Computed values

HSE06 on r²SCAN geometries predicts that a Zn atom (bonded to 4 O; 2.85 Å from the defect) at an O vacancy (charge 0; the missing O was bonded to 2 In and 1 Zn; nearest metals Zn at 1.7 Å, In at 1.9 Å, In at 2.4 Å, Zn at 2.9 Å and Zn at 3.1 Å) in a-InGaZnO4 (cooling rate 270 K/ps) (remark: such values missed their lab check; a learned potential made the glass) has a ⁶⁷Zn quadrupole coupling C_Q (eQV_zz/h) of 28.1 MHz.